Simulation summary

Crystal	Case	Method	Nearest-neighbour Cl–La distance, charge state +1 [angstrom]	Displacement of Cl from the lattice site in charge state +1 [angstrom]	Nearest-neighbour Cl–La distance, charge state 0 [angstrom]	Displacement of Cl from the lattice site in charge state 0 [angstrom]
A-La$_2$O$_3$	point defect Cl$_{O}$, lattice site of multiplicity 1 and Wyckoff letter a, bonded to 6 La and 6 O, bond lengths averaging 2.94 Å	hybrid DFT (HSE06)	2.91	0.00	2.90	0.00